Simulation summary

## amorphous sp²-BN, one H2 molecule
r2SCAN on r2SCAN+rVV10 geometries results
remark: not checked against measurements; the glass is a bond-switching model; for the intact gas, which may also react with the glass; in some cells the gas reacts beyond the saddle
median percolation barrier for permeation through 5 glass cells, each measured from the free gas: 1.48 eV
median percolation barrier for diffusion through 5 glass cells, each measured from its deepest site: 1.55 eV